Simulation summary

According to ωB97M-V//ωB97X-D3(BJ), gaseous AlMe(NHMe)⁻ (anion of: methyl(methylamido)aluminium) has a lowest-energy spin multiplicity of 1. According to ωB97M-V//PBE0-D3(BJ), gaseous ReBr6 (remark: spin-orbit coupling is treated only roughly) has a spin multiplicity 2S+1 of the electronic ground state of 2. At the ωB97M-V//ωB97X-D3(BJ) level, gaseous NH2 shows a 2S+1 (ground state) of 2. At the ωB97M-V//ωB97X-D3(BJ) level, gaseous RuCl(CO)4⁻ (anion of: tetracarbonylchlororuthenium) shows a lowest-energy spin multiplicity of 1. At the ωB97M-V//PBE0-D3(BJ) level, gaseous Co(dmp)3 (dmp: 3-dimethylaminopropyl) (remark: a ground state's spin is unsure) shows a spin multiplicity 2S+1 of the electronic ground state of 1. At the ωB97M-V//ωB97X-D3(BJ) level, gaseous PtOF2⁺ (cation of: difluorooxoplatinum) shows a lowest-energy spin multiplicity of 2. At the ωB97M-V//ωB97X-D3(BJ) level, gaseous VO(OH)2⁻ (anion of: dihydroxooxovanadium) shows a lowest-energy spin multiplicity of 3. According to ωB97M-V//PBE0-D3(BJ), gaseous Rh(hfac)3 (hfac: hexafluoroacetylacetonato) has a spin multiplicity 2S+1 of the electronic ground state of 1. At the ωB97M-V//ωB97X-D3(BJ) level, gaseous WSCl⁺ (cation of: chlorosulfidotungsten) shows a lowest-energy spin multiplicity of 3. At the ωB97M-V//PBE0-D3(BJ) level, gaseous TiH shows a spin multiplicity 2S+1 of the electronic ground state of 4. According to ωB97M-V//ωB97X-D3(BJ), gaseous Nb(O)Me2⁺ (cation of: dimethyloxoniobium) has a lowest-energy spin multiplicity of 1. At the ωB97M-V//ωB97X-D3(BJ) level, gaseous IrCp(N2)⁺ (cation of: (cyclopentadienyl)(dinitrogen)iridium) shows a lowest-energy spin multiplicity of 2. At the ωB97M-V//PBE0-D3(BJ) level, gaseous GeCp2 shows a spin multiplicity 2S+1 of the electronic ground state of 1. At the ωB97M-V//ωB97X-D3(BJ) level, gaseous WCp2⁺ (cation of: bis(cyclopentadienyl)tungsten) shows a lowest-energy spin multiplicity of 4. According to ωB97M-V//ωB97X-D3(BJ), gaseous SCl3⁺ (cation of: sulfur trichloride) has a lowest-energy spin multiplicity of 1. According to ωB97M-V//ωB97X-D3(BJ), gaseous PdH(acac)⁻ (anion of: (acetylacetonato)hydridopalladium) has a lowest-energy spin multiplicity of 2. According to ωB97M-V//ωB97X-D3(BJ), gaseous RuMe2 (name: dimethylruthenium) has a lowest-energy spin multiplicity of 3. According to ωB97M-V//ωB97X-D3(BJ), gaseous PtBr(CO)⁺ (cation of: bromo(carbonyl)platinum) has a lowest-energy spin multiplicity of 1. According to ωB97M-V//ωB97X-D3(BJ), gaseous RuO2(OH)⁺ (cation of: hydroxodioxoruthenium) has a lowest-energy spin multiplicity of 1. According to ωB97M-V//ωB97X-D3(BJ), gaseous Ga(CF3)2⁻ (anion of: bis(trifluoromethyl)gallium) has a lowest-energy spin multiplicity of 1. According to ωB97M-V//ωB97X-D3(BJ), gaseous GeH2Br⁺ (cation of: bromogermyl radical) has a lowest-energy spin multiplicity of 1. According to ωB97M-V//PBE0-D3(BJ), gaseous MoCl4 has a spin multiplicity 2S+1 of the electronic ground state of 3. According to ωB97M-V//ωB97X-D3(BJ), gaseous TaH⁻ (anion of: tantalum monohydride) has a lowest-energy spin multiplicity of 4. At the ωB97M-V//ωB97X-D3(BJ) level, gaseous Ir(OAc)⁻ (rearranged, anion of: (acetato)iridium) (remark: a ground state's spin is unsure) shows a lowest-energy spin multiplicity of 2.